Computed values

ZrVS2Se2 (P-3m1), at 2 GPa by rev-vdW-DF2 => dilatation ΔV/V -5.105 %